compound & system & theory & remark & passivation reaction energy (negative if exothermic) exchanging atoms with orthorhombic S8 and grey As (Fermi level at mid-gap of In0.5Ga0.5As) [eV] \\
\hline
As dangling bond (backed by one Al, one Ga and one In) with S in place of the As near the interface of Al2O3 on As-terminated In0.5Ga0.5As(001) & 1.1 Å into the In0.5Ga0.5As from interface 1, the upper As-terminated (001) face of In0.5Ga0.5As against Al2O3 & HSE06 & one site in one model; not checked against measurements & -1.24 \\